First-principles data

compound, symmetry, system, measured, method, result
MgO6PbTe, P-31c, -, -, r2SCAN+rVV10, formation enthalpy -1.51 eV per atom
La2Co2Si2I, P-4m2, -, -, r2SCAN, theoretical density 5.76 g/cm³; cohesive energy 4.89 eV per atom; DOS at EF 0.488 per eV per atom
Ag16PbMg7Ge8Se32, P-4, (201) surface, -, r2SCAN, surface energy σ 0.31 J m-2
BeN2W, R3m, -, -, r2SCAN, theoretical density 10.34 g/cm³; formation energy with respect to competing phases -89 meV per atom; cohesive energy 6.25 eV per atom
BCeN2, R-3c, -, -, r2SCAN, theoretical density 5.91 g/cm³; formation energy with respect to competing phases 15 meV per atom; cohesive energy 6.47 eV per atom
AsGe8Mg16N31Sn8, P1, -, -, HSEsol, computed energy band gap 2.45 eV
Ca2O7SrTi2, Cmc21, -, -, r2SCAN, theoretical density 4.26 g/cm³; formation energy with respect to competing phases 13 meV per atom; cohesive energy 6.33 eV per atom
AsGeSe, Pnna, -, "density = 5.03 g/cm³ (X-ray density, X-ray diffraction)", r2SCAN+rVV10, theoretical density 4.88 g/cm³; formation energy with respect to competing phases -23 meV per atom; cohesive energy 3.48 eV per atom
BNNiOSr2, P4/nmm, -, -, r2SCAN+rVV10, theoretical density 5.30 g/cm³; formation energy with respect to competing phases 16 meV per atom; cohesive energy 5.38 eV per atom; DOS at EF 0.03 per eV per atom
Cs2InCrF6, Fm-3m, -, -, r2SCAN, theoretical density 4.80 g/cm³; formation energy with respect to competing phases 24 meV per atom; cohesive energy 4.13 eV per atom
C2N8NaZr4, P-6m2, -, -, r2SCAN, formation enthalpy -1.06 eV per atom
AcScS3, Pnma, (100) surface, -, r2SCAN+rVV10, surface energy σ 0.87 J m-2
Al4CuGa7Ti4, Immm, (121)-oriented surface, -, r2SCAN, surface energy σ 1.37 J m-2
C14GeSi13, P3, -, -, r2SCAN+rVV10, theoretical density 3.45 g/cm³; formation energy with respect to competing phases 30 meV per atom; cohesive energy 6.51 eV per atom
Ca5Ga6O14, Cmc21, -, -, r2SCAN, shear modulus μ 41 GPa; elastic modulus 109 GPa
NPaTe, P4/nmm, -, -, r2SCAN, net magnetic moment μ 0.00 μB/atom
B4BiO12Sc2Y, P-1, -, -, r2SCAN, compression modulus 156 GPa
B4Co19Si8, C2, (010)-oriented surface, -, r2SCAN, surface energy σ 2.55 J m-2
CoGe2, Fm-3m, "(331) surface, no spin", -, r2SCAN, work function 4.74 eV
MgO3Se, C2/c, -, MgO3Se (amorphous): formation enthalpy = -892.22 kJ/mol (298 K), r2SCAN, formation enthalpy -1.79 eV per atom
Li8N12Zr7, C2/m, "neutral V_N defect, N-rich chemical potentials", -, r2SCAN, E_form 3.52 eV
InCl, F-43m, -, -, HSE06, computed energy band gap 2.97 eV
S2Tb2Te, Immm, -, -, r2SCAN, formation enthalpy -2.17 eV per atom
Ti2TaSn2C2, R-3m, (0001) surface, -, r2SCAN, work function 5.08 eV
BrC8Sc6Ta3, P-3m1, -, -, r2SCAN, average volume per atom 12.9 Å³/atom
Cs2S3Sn2, C2/c, -, -, r2SCAN+rVV10, shear modulus μ 6 GPa; elastic modulus 15 GPa
BiO6SbSr2, P21/c, -, -, r2SCAN, formation enthalpy -2.24 eV per atom
Co4Ga, P-1, -, -, r2SCAN, shear modulus μ 66 GPa; elastic modulus 178 GPa
SrIn2P2, P63/mmc, -, -, G₀W₀@r2SCAN (with r2SCAN's spin-orbit coupling added), computed lowest direct energy gap at the G0W0 level including spin–orbit interaction 1.12 eV; computed energy of the minimum direct gap above Eg in G₀W₀ with SO coupling 0.00 eV
CuIIn31P31, R3m, -, -, r2SCAN+rVV10, average volume per atom 25.6 Å³/atom
AgHgLaO4Sr, P2/m, -, -, r2SCAN, shear modulus μ 19 GPa; elastic modulus 54 GPa
Al8LiO18RbV2, P-3m1, -, -, r2SCAN, theoretical density 3.44 g/cm³; formation energy with respect to competing phases 52 meV per atom; cohesive energy 6.06 eV per atom